DFT results

Compound & Symmetry & Method & net magnetic moment μ [μ_B/atom] \\
\hline
tin fluoride SnF2 & Fm-3m & PBE & 0.00 \\